Within DFT-r2SCAN, tetragonal CrRh2Pt (P4/mmm, No. 123) is found to have a magnetic moment per atom of 0.00 μB/atom.